DFT results

gaseous W(PF3)4, name: tetrakis(trifluorophosphine)tungsten | ωB97M-V//ωB97X-D3(BJ) | P-centred 3p character of the orbital holding the additional electron in the structurally relaxed anion 30 % | W-centred 5d character of the orbital holding the additional electron in the structurally relaxed anion 24 % | W-centred 6s character of the orbital holding the additional electron in the structurally relaxed anion 20 % | F-centred 2p character of the orbital holding the additional electron in the structurally relaxed anion 6 % | P-centred 3s character of the orbital holding the additional electron in the structurally relaxed anion 6 % | added-electron orbital character not attributable to occupied free-atom shells (geometry-optimized anion) 13 %